DFT results

Formula  System  Functional  Remark  Result
substitutional N on an O site near the amorphous Al2O3/amorphous InGaZnO4 interface  6.5 Å into the a-InGaZnO4 from interface 1  HSE06  one site in one model; a metastable level; this method missed its lab check  transition level above valence band of amorphous InGaZnO4 (0/-1) 1.49 eV
Ga vacancy with added 3 H near the interface of amorphous SiO2 on amorphous InGaZnO4 (model 2)  2.4 Å into the a-InGaZnO4 from interface 1  HISS  one site in one model; a metastable level in HSE06; the glass itself may hold the carrier; includes a wider rearrangement of the stack; the same calculation in HSE06 missed its lab check  transition level above valence band of amorphous InGaZnO4 (+2/+1) 2.58 eV; transition level above valence band of amorphous InGaZnO4 (+1/0) 0.25 eV
interstitial hydrogen near the interface between amorphous HfO2 and the underlying amorphous InGaZnO4  5.4 Å deep in the amorphous InGaZnO4 measured from interface #2, number of O bonds 1 for charge +1 e and 1 for charge -1 e  HISS  one site in one model; a metastable level in HSE06; the glass itself may hold the carrier; the H stays a proton, with its electrons on the stack's own atoms; the same calculation in HSE06 missed its lab check  transition level above valence band of amorphous InGaZnO4 (0/-1) 3.21 eV